formula & system & theory & remark & minimum H-Sn distance between adsorbate H and surface Sn [Å] & largest Si-H bond length change, adsorbed minus free molecule [Å] & maximum change in Si–Si bond length upon adsorption [Å] \\
\hline
Si2H6 adsorbed on bare rutile SnO2(110) & coverage 0.78 per nm², intact & r2SCAN+rVV10 & at best metastable, as a reacted form is lower in r2SCAN+rVV10 & 2.15 & 0.029 & 0.004 \\